Computed values

1. atomic N adsorbed on bare anatase TiO2(001), at an adsorbate coverage of 0.78 per square nanometre: r2SCAN+rVV10 (remark: the real surface's reconstruction is left out; the surface is metastable, as it has a lower form; a bond of the surface opens) substrate deformation energy E_def,sub 2.84 eV, adsorbate-surface interaction energy E_int at the adsorbed geometry -5.70 eV, E_c^nl contribution to E_ads -0.08 eV, ΔZPE of adsorption 0.10 eV, largest harmonic wavenumber of the adsorbed species 1398 cm⁻¹
2. WCl5 on an otherwise clean Cu(100) surface, undissociated, 0.99 molecules/nm²: r2SCAN+rVV10 substrate deformation energy E_def,sub 0.06 eV, ΔE_def of the adsorbate 2.08 eV, adsorbate-surface interaction energy E_int at the adsorbed geometry -5.57 eV, E_c^nl contribution to E_ads -0.79 eV, ΔZPE of adsorption 0.00 eV, largest harmonic wavenumber of the adsorbed species 354 cm⁻¹
3. SiMe2(NMe2)2 adsorbed on bare In0.5Ga0.5As(110), undissociated, 0.69 molecules/nm²: r2SCAN+rVV10 (remark: the alloy is an ordered stand-in) substrate deformation energy E_def,sub 0.23 eV, ΔE_def of the adsorbate 0.30 eV, adsorbate-surface interaction energy E_int at the adsorbed geometry -1.73 eV, E_c^nl contribution to E_ads -0.55 eV
4. HNMe2 adsorbed on bare 4H-SiC(11-20), coverage 0.93 per nm², intact: r2SCAN+rVV10 substrate deformation energy E_def,sub 0.30 eV, ΔE_def of the adsorbate 0.09 eV, adsorbate-surface interaction energy E_int at the adsorbed geometry -2.76 eV, E_c^nl contribution to E_ads -0.32 eV